amorphous InGaZnO4, O atom (bonded to 2 In and 1 Ga; 3.90 Å from the defect) at interstitial H (charge +1; as a hydroxyl; nearest metals In at 2.4 Å, In at 2.6 Å, Ga at 2.9 Å, In at 3.0 Å and Ga at 3.1 Å) by r²SCAN (remark: such values missed their lab check; a learned potential made the glass) => nuclear quadrupole coupling constant C_Q of ¹⁷O 4.70 MHz, η (EFG) 0.25